Calculated properties

monoclinic W$_{4}$FeNiB$_{4}$ (C2/m) (under biaxial strain of -3% in the (100) plane) was studied in MACE-MPA-0 (machine-learned potential), where its strain energy equals 41.57 meV/atom and its avg. in-plane stress (+ = tension) equals -21.95 GPa. Within r2SCAN, anatase TiO$_{2}$ (I4$_{1}$/amd) is found to have an electron effective mass of 0.62 mₑ. Experimentally, it has an electron mass of 1 m_e (anatase, smallest effective mass, slightly oxygen-deficient).